Calculated properties

With B3LYP-D4 (Psi4), we obtain for the reaction of the H2Si moiety of H-capped cyclo-Si4O4 with HF a reaction barrier of 0.794 eV and a net energy change on reaction of -0.387 eV.
Calculations on a (10-15) GB in Ru with S inserted in interstice 2 with PET-MAD (a learned potential) yield a segregation energy normalized by the number of defects of -1.37 eV, a grain boundary energy (GBE) of 1.01 J m⁻² and an excess volume Vex of 0.436 Å.
With LDA (CP2K, unrelaxed, minimal basis), we obtain for a Mo Σ13(134) CSL boundary a grain boundary specific resistivity of 0.5106 fΩ m².
With a tunnelling model on HSE06 + spin-orbit coupling, we obtain for a-Ti0.50(Si,Ge)0.50/Si0.5Ge0.5 (contact sample 2, dopant: P on Ge, plane 2, site 1, NN: 2 Ge, 2 Si) a log₁₀[ρc/(Ω cm²)] of -9.12.